At the r2SCAN meta-GGA level, beta-NiZn (Pm-3m) shows a share of sunlight that a flat surface absorbs of 37 %, a plasmonic quality −ε1/ε2 at 633 nm of 0.49, a reflectance at 633 nm of 61 %, a transmittance of daylight through a film 10 nm thick of 35 %, a contrast of the reflectance between polarisations at 633 nm of 0 points and a mean ε2 of the transitions between bands from 800 to 2500 nm of 19.3.
At the Boltzmann transport at a constant relaxation time (r2SCAN's bands fitted to HSE06's, with spin-orbit coupling) level, 3R-zirconium dichloride (R3m) shows a conductivity mass with 10²⁰ holes per cm³ at 600 K of 0.69 mₑ, a Seebeck coefficient with 10²⁰ holes per cm³ at 600 K from the bands alone of 254 μV/K, a ratio of the best axis's peak power factor with electrons at 600 K to the worst axis's at that doping of 1.1, a ratio of the best axis's peak power factor with holes at 600 K to the worst axis's at that doping of 90.2, a complexity factor with 10²⁰ electrons per cm³ at 600 K of 4.5 and a complexity factor with 10²⁰ holes per cm³ at 600 K of 3.6.